Computed values

## alpha-calcium hydride, (010) slab, film 8.9 angstroms in thickness
HSE06@PBE results
calculated band gap Eg: 4.2 eV

## GeSnO4 (P21/c, no. 14), (001) slab, film 10.3 angstroms in thickness
PBE results
electron affinity χ: 6.1 eV

## monteponite (cadmium(II) oxide), (110) slab, film 6.8 angstroms in thickness
PBE results
E_vac − EF: 5.0 eV

## Al2SeS, Bi substituting for S (Bi_S) in a sheet, substitution level 1/8
PBEsol results
unit-cell parameter a: 3.673 Å
unit cell dimension b: 6.265 Å
z_max − z_min of the atomic positions: 5.691 Å
average distance from the impurity site to the 3 nearest atoms: 2.778 Å
relative variation of the area per atom: 1.012 %

## AlInSc2O6 (R3, no. 146), Si substituting for Al (Si_Al), substitution level 1/4
r2SCAN results
unit-cell parameter a: 5.248 Å
unit cell dimension c: 14.02 Å
average distance from the impurity site to the 6 nearest atoms: 1.831 Å
per-atom volume change ΔV/V0: 0.594 %

## Al3GaP3As (R3m, no. 160), (11-20) slab, film 7.8 angstroms in thickness
PBEsol results
calculated direct gap Eg,dir: 1.461 eV

## ZnHgSSe (P3m1, no. 156)
PBEsol results
V/N: 24 Å3/atom

## WHfO4 (Cmmm, no. 65), (010) slab, film 10.5 angstroms in thickness
RPBE results
surface energy per unit area: 0.7 J/m²